Computed values

An O atom (bonded to 1 In and 3 Zn; 3.38 Å from the defect) at an O vacancy (charge +2; the missing O was bonded to 1 In, 1 Ga and 1 Zn; nearest metals Ga at 2.1 Å, In at 2.5 Å, Zn at 2.5 Å, In at 3.3 Å and Ga at 3.4 Å) in amorphous InGaZnO4 with a low mass density of 4.75 g cm⁻³ was studied in r²SCAN (remark: not checked against measurements; a learned potential made the glass; without the cell's charged background, about 0.2 eV higher per unit of positive charge; with the core hole its sign may differ), where its initial-state O 1s core-level binding energy shift relative to the O average in the defect-free film equals -0.01 eV and its change in the atom's initial-state O 1s binding energy on introducing the defect equals 0.22 eV.